Relaxed structures from a DFT study of SiH(CH3)3 adsorbed on Pt(111)

They can include metastable forms and reference structures, such as a clean host or a free molecule. Learned potentials proposed many of the starting structures, and made any amorphous part.

A slab (C3H10Pt76Si), relaxed in rev-vdW-DF2 with the first 38 atoms held:
90
Lattice="12.1874 0 0 -6.0937 10.5546 0 0 0 25" pbc="T T F"
Pt 0 0 6
Pt 4.811 0.555 6
Pt 9.622 1.111 6
Pt 2.245 1.667 6
Pt 7.056 2.222 6
Pt -0.321 2.777 6
Pt 4.49 3.333 6
Pt 9.301 3.889 6
Pt 1.924 4.444 6
Pt 6.735 5 6
Pt -0.641 5.555 6
Pt 4.169 6.111 6
Pt -3.207 6.666 6
Pt 1.604 7.222 6
Pt 6.414 7.777 6
Pt -0.962 8.333 6
Pt 3.849 8.888 6
Pt -3.528 9.444 6
Pt 1.283 9.999 6
Pt 3.207 0.37 8.283
Pt 8.018 0.926 8.283
Pt 0.641 1.481 8.283
Pt 5.452 2.037 8.283
Pt 10.263 2.592 8.283
Pt 2.886 3.148 8.283
Pt 7.697 3.703 8.283
Pt 0.321 4.259 8.283
Pt 5.132 4.814 8.283
Pt -2.245 5.37 8.283
Pt 2.566 5.925 8.283
Pt 7.377 6.481 8.283
Pt 0 7.036 8.283
Pt 4.811 7.592 8.283
Pt -2.566 8.147 8.283
Pt 2.245 8.703 8.283
Pt -5.132 9.258 8.283
Pt -0.321 9.814 8.283
Pt 4.49 10.369 8.283
Pt 1.607 0.182 10.544
Pt 6.418 0.737 10.542
Pt 11.229 1.294 10.542
Pt 3.852 1.847 10.543
Pt 8.662 2.405 10.546
Pt 1.288 2.96 10.542
Pt 6.098 3.515 10.546
Pt -1.279 4.07 10.542
Pt 3.532 4.626 10.543
Pt 8.341 5.181 10.546
Pt 0.967 5.736 10.542
Pt 5.776 6.293 10.542
Pt -1.6 6.847 10.543
Pt 3.21 7.405 10.542
Pt -4.168 7.959 10.543
Pt 0.644 8.513 10.543
Pt 5.454 9.071 10.542
Pt -1.922 9.623 10.543
Pt 2.889 10.181 10.542
Pt 0.01 0.005 12.839
Pt 4.815 0.558 12.836
Pt 9.635 1.11 12.835
Pt 2.253 1.671 12.839
Pt 7.062 2.221 12.843
Pt -0.307 2.78 12.835
Pt 4.492 3.337 12.836
Pt 9.316 3.895 12.842
Pt 1.931 4.449 12.838
Pt 6.74 5.011 12.843
Pt -0.629 5.564 12.835
Pt 4.173 6.117 12.836
Pt -3.196 6.678 12.835
Pt 1.612 7.227 12.838
Pt 6.423 7.787 12.836
Pt -0.952 8.339 12.839
Pt 3.858 8.892 12.838
Pt -3.52 9.45 12.839
Pt 1.293 9.999 12.836
H 7.005 2.081 15.187
H 9.468 3.885 15.178
H 6.675 5.11 15.184
C 7.003 2.071 16.304
C 9.484 3.882 16.295
C 6.675 5.124 16.3
H 7.594 1.197 16.617
H 5.96 1.921 16.621
H 10.137 3.052 16.603
H -2.239 4.829 16.61
H 5.625 5.053 16.621
H 7.069 6.105 16.607
Si 7.723 3.693 16.92
H 7.727 3.696 18.421

A slab (C3H10Pt76Si), relaxed in rev-vdW-DF2 with the first 38 atoms held:
90
Lattice="12.1874 0 0 -6.0937 10.5546 0 0 0 25" pbc="T T F"
Pt 0 0 6
Pt 4.811 0.555 6
Pt 9.622 1.111 6
Pt 2.245 1.667 6
Pt 7.056 2.222 6
Pt -0.321 2.777 6
Pt 4.49 3.333 6
Pt 9.301 3.889 6
Pt 1.924 4.444 6
Pt 6.735 5 6
Pt -0.641 5.555 6
Pt 4.169 6.111 6
Pt -3.207 6.666 6
Pt 1.604 7.222 6
Pt 6.414 7.777 6
Pt -0.962 8.333 6
Pt 3.849 8.888 6
Pt -3.528 9.444 6
Pt 1.283 9.999 6
Pt 3.207 0.37 8.283
Pt 8.018 0.926 8.283
Pt 0.641 1.481 8.283
Pt 5.452 2.037 8.283
Pt 10.263 2.592 8.283
Pt 2.886 3.148 8.283
Pt 7.697 3.703 8.283
Pt 0.321 4.259 8.283
Pt 5.132 4.814 8.283
Pt -2.245 5.37 8.283
Pt 2.566 5.925 8.283
Pt 7.377 6.481 8.283
Pt 0 7.036 8.283
Pt 4.811 7.592 8.283
Pt -2.566 8.147 8.283
Pt 2.245 8.703 8.283
Pt -5.132 9.258 8.283
Pt -0.321 9.814 8.283
Pt 4.49 10.369 8.283
Pt 1.608 0.182 10.546
Pt 6.418 0.738 10.542
Pt 11.229 1.294 10.542
Pt 3.851 1.848 10.546
Pt 8.664 2.404 10.542
Pt 1.286 2.96 10.542
Pt 6.097 3.514 10.543
Pt -1.28 4.072 10.542
Pt 3.529 4.627 10.543
Pt 8.341 5.18 10.542
Pt 0.964 5.739 10.543
Pt 5.775 6.291 10.543
Pt -1.602 6.848 10.543
Pt 3.21 7.404 10.544
Pt -4.167 7.959 10.542
Pt 0.645 8.516 10.542
Pt 5.456 9.069 10.543
Pt -1.922 9.627 10.546
Pt 2.891 10.181 10.543
Pt 0.001 0.004 12.835
Pt 4.826 0.563 12.843
Pt 9.628 1.117 12.839
Pt 2.248 1.678 12.843
Pt 7.067 2.232 12.835
Pt -0.318 2.784 12.835
Pt 4.5 3.346 12.835
Pt 9.309 3.894 12.838
Pt 1.932 4.455 12.836
Pt 6.744 5.007 12.839
Pt -0.632 5.559 12.838
Pt 4.177 6.117 12.839
Pt -3.197 6.667 12.836
Pt 1.613 7.227 12.839
Pt 6.418 7.78 12.836
Pt -0.949 8.333 12.836
Pt 3.856 8.893 12.839
Pt -3.522 9.443 12.843
Pt 1.295 10.002 12.836
H 4.944 0.639 15.184
H 2.1 1.746 15.182
H -3.526 9.284 15.185
C 4.951 0.667 16.3
C 2.073 1.741 16.298
C -3.511 9.267 16.301
H 1.023 1.592 16.591
H 5.346 1.651 16.593
H 2.391 2.74 16.63
H -2.859 8.432 16.599
H -4.537 9.045 16.631
H -0.438 10.447 16.636
Si 3.202 0.374 16.92
H 3.201 0.376 18.421

A slab (C3H10Pt76Si), relaxed in rev-vdW-DF2 with the first 38 atoms held:
90
Lattice="12.1874 0 0 -6.0937 10.5546 0 0 0 25" pbc="T T F"
Pt 0 0 6
Pt 4.811 0.555 6
Pt 9.622 1.111 6
Pt 2.245 1.667 6
Pt 7.056 2.222 6
Pt -0.321 2.777 6
Pt 4.49 3.333 6
Pt 9.301 3.889 6
Pt 1.924 4.444 6
Pt 6.735 5 6
Pt -0.641 5.555 6
Pt 4.169 6.111 6
Pt -3.207 6.666 6
Pt 1.604 7.222 6
Pt 6.414 7.777 6
Pt -0.962 8.333 6
Pt 3.849 8.888 6
Pt -3.528 9.444 6
Pt 1.283 9.999 6
Pt 3.207 0.37 8.283
Pt 8.018 0.926 8.283
Pt 0.641 1.481 8.283
Pt 5.452 2.037 8.283
Pt 10.263 2.592 8.283
Pt 2.886 3.148 8.283
Pt 7.697 3.703 8.283
Pt 0.321 4.259 8.283
Pt 5.132 4.814 8.283
Pt -2.245 5.37 8.283
Pt 2.566 5.925 8.283
Pt 7.377 6.481 8.283
Pt 0 7.036 8.283
Pt 4.811 7.592 8.283
Pt -2.566 8.147 8.283
Pt 2.245 8.703 8.283
Pt -5.132 9.258 8.283
Pt -0.321 9.814 8.283
Pt 4.49 10.369 8.283
Pt 1.608 0.183 10.542
Pt 6.418 0.737 10.544
Pt 11.228 1.293 10.543
Pt 3.853 1.848 10.543
Pt 8.663 2.404 10.548
Pt 1.288 2.959 10.542
Pt 6.098 3.514 10.543
Pt -1.28 4.07 10.543
Pt 3.532 4.627 10.542
Pt 8.342 5.181 10.543
Pt 0.966 5.736 10.543
Pt 5.775 6.294 10.542
Pt -1.601 6.847 10.544
Pt 3.209 7.403 10.542
Pt -4.168 7.96 10.543
Pt 0.644 8.512 10.542
Pt 5.455 9.071 10.543
Pt -1.921 9.624 10.543
Pt 2.889 10.181 10.543
Pt 0.014 0.002 12.836
Pt 4.814 0.558 12.837
Pt 9.635 1.109 12.843
Pt 2.253 1.671 12.839
Pt 7.057 2.227 12.844
Pt -0.307 2.783 12.834
Pt 4.492 3.34 12.836
Pt 9.313 3.902 12.843
Pt 1.933 4.45 12.838
Pt 6.741 5.009 12.835
Pt -0.629 5.565 12.836
Pt 4.178 6.115 12.838
Pt -3.198 6.677 12.837
Pt 1.613 7.227 12.838
Pt 6.424 7.782 12.839
Pt -0.954 8.339 12.839
Pt 3.86 8.887 12.836
Pt -3.519 9.449 12.838
Pt 1.29 9.999 12.835
H 9.69 0.951 15.179
H 6.927 2.246 15.182
H 9.424 3.993 15.185
C 9.685 0.93 16.295
C 6.915 2.256 16.299
C 9.448 3.991 16.302
H 10.735 0.964 16.62
H 6.42 1.327 16.621
H 6.291 3.109 16.604
H -1.685 4.101 16.599
H 8.896 4.883 16.634
H 3.163 10.516 16.594
Si 8.683 2.391 16.919
H 8.683 2.388 18.419

A slab (C3H10Pt76Si), relaxed in rev-vdW-DF2 with the first 38 atoms held:
90
Lattice="12.1874 0 0 -6.0937 10.5546 0 0 0 25" pbc="T T F"
Pt 0 0 6
Pt 4.811 0.555 6
Pt 9.622 1.111 6
Pt 2.245 1.667 6
Pt 7.056 2.222 6
Pt -0.321 2.777 6
Pt 4.49 3.333 6
Pt 9.301 3.889 6
Pt 1.924 4.444 6
Pt 6.735 5 6
Pt -0.641 5.555 6
Pt 4.169 6.111 6
Pt -3.207 6.666 6
Pt 1.604 7.222 6
Pt 6.414 7.777 6
Pt -0.962 8.333 6
Pt 3.849 8.888 6
Pt -3.528 9.444 6
Pt 1.283 9.999 6
Pt 3.207 0.37 8.283
Pt 8.018 0.926 8.283
Pt 0.641 1.481 8.283
Pt 5.452 2.037 8.283
Pt 10.263 2.592 8.283
Pt 2.886 3.148 8.283
Pt 7.697 3.703 8.283
Pt 0.321 4.259 8.283
Pt 5.132 4.814 8.283
Pt -2.245 5.37 8.283
Pt 2.566 5.925 8.283
Pt 7.377 6.481 8.283
Pt 0 7.036 8.283
Pt 4.811 7.592 8.283
Pt -2.566 8.147 8.283
Pt 2.245 8.703 8.283
Pt -5.132 9.258 8.283
Pt -0.321 9.814 8.283
Pt 4.49 10.369 8.283
Pt 1.607 0.181 10.543
Pt 6.416 0.739 10.542
Pt 11.227 1.292 10.544
Pt 3.85 1.848 10.542
Pt 8.66 2.405 10.543
Pt 1.285 2.957 10.542
Pt 6.096 3.516 10.543
Pt -1.28 4.068 10.543
Pt 3.531 4.627 10.543
Pt 8.342 5.182 10.542
Pt 0.965 5.737 10.543
Pt 5.775 6.293 10.544
Pt -1.6 6.848 10.543
Pt 3.21 7.403 10.548
Pt -4.165 7.959 10.542
Pt 0.644 8.514 10.543
Pt 5.454 9.069 10.544
Pt -1.921 9.626 10.542
Pt 2.889 10.181 10.543
Pt 0.011 0.01 12.837
Pt 4.817 0.559 12.838
Pt 9.629 1.122 12.837
Pt 2.254 1.671 12.839
Pt 7.064 2.227 12.839
Pt -0.313 2.783 12.839
Pt 4.5 3.332 12.836
Pt 9.308 3.894 12.838
Pt 1.93 4.444 12.834
Pt 6.747 5.001 12.837
Pt -0.64 5.557 12.836
Pt 4.182 6.109 12.844
Pt -3.201 6.671 12.839
Pt 1.602 7.226 12.842
Pt 6.426 7.783 12.835
Pt -0.962 8.339 12.836
Pt 3.859 8.901 12.843
Pt -3.521 9.45 12.839
Pt 1.287 10.008 12.834
H 4.227 5.991 15.183
H 1.42 7.197 15.177
H 3.875 9.012 15.186
C 4.225 5.975 16.299
C 1.405 7.192 16.294
C 3.87 9.025 16.303
H 3.838 4.991 16.604
H 5.274 6.054 16.622
H 0.952 6.238 16.604
H 0.744 8.013 16.608
H 4.909 9.188 16.626
H 3.267 9.893 16.61
Si 3.165 7.397 16.919
H 3.161 7.394 18.42

A slab (C3H10Pt76Si), relaxed in rev-vdW-DF2 with the first 38 atoms held:
90
Lattice="12.1874 0 0 -6.0937 10.5546 0 0 0 25" pbc="T T F"
Pt 0 0 6
Pt 4.811 0.555 6
Pt 9.622 1.111 6
Pt 2.245 1.667 6
Pt 7.056 2.222 6
Pt -0.321 2.777 6
Pt 4.49 3.333 6
Pt 9.301 3.889 6
Pt 1.924 4.444 6
Pt 6.735 5 6
Pt -0.641 5.555 6
Pt 4.169 6.111 6
Pt -3.207 6.666 6
Pt 1.604 7.222 6
Pt 6.414 7.777 6
Pt -0.962 8.333 6
Pt 3.849 8.888 6
Pt -3.528 9.444 6
Pt 1.283 9.999 6
Pt 3.207 0.37 8.283
Pt 8.018 0.926 8.283
Pt 0.641 1.481 8.283
Pt 5.452 2.037 8.283
Pt 10.263 2.592 8.283
Pt 2.886 3.148 8.283
Pt 7.697 3.703 8.283
Pt 0.321 4.259 8.283
Pt 5.132 4.814 8.283
Pt -2.245 5.37 8.283
Pt 2.566 5.925 8.283
Pt 7.377 6.481 8.283
Pt 0 7.036 8.283
Pt 4.811 7.592 8.283
Pt -2.566 8.147 8.283
Pt 2.245 8.703 8.283
Pt -5.132 9.258 8.283
Pt -0.321 9.814 8.283
Pt 4.49 10.369 8.283
Pt 1.607 0.182 10.542
Pt 6.418 0.738 10.542
Pt 11.228 1.292 10.546
Pt 3.853 1.848 10.542
Pt 8.662 2.404 10.542
Pt 1.286 2.959 10.543
Pt 6.096 3.516 10.542
Pt -1.281 4.071 10.542
Pt 3.53 4.625 10.542
Pt 8.34 5.183 10.542
Pt 0.964 5.735 10.543
Pt 5.775 6.292 10.543
Pt -1.601 6.848 10.544
Pt 3.21 7.403 10.542
Pt -4.166 7.96 10.542
Pt 0.645 8.513 10.543
Pt 5.454 9.071 10.546
Pt -1.919 9.626 10.542
Pt 2.891 10.181 10.546
Pt 0.015 0.006 12.843
Pt 4.817 0.561 12.839
Pt 9.626 1.122 12.843
Pt 2.256 1.676 12.835
Pt 7.059 2.228 12.836
Pt -0.31 2.79 12.835
Pt 4.498 3.338 12.838
Pt 9.31 3.898 12.836
Pt 1.934 4.451 12.839
Pt 6.745 5.002 12.838
Pt -0.634 5.562 12.839
Pt 4.179 6.111 12.836
Pt -3.198 6.671 12.839
Pt 1.607 7.225 12.835
Pt 6.427 7.776 12.835
Pt -0.955 8.338 12.839
Pt 3.854 8.886 12.843
Pt -3.515 9.446 12.836
Pt 1.284 10.004 12.835
H 0.144 0.01 15.18
H 9.534 1.223 15.185
H 3.793 8.748 15.179
C 0.158 0.011 16.297
C 9.527 1.23 16.302
C 3.787 8.735 16.296
H 0.612 0.964 16.609
H 8.476 1.145 16.615
H 9.909 2.212 16.618
H 4.383 7.864 16.608
H 2.743 8.575 16.607
H -5.275 9.744 16.609
Si 4.492 10.36 16.919
H 4.494 10.358 18.42
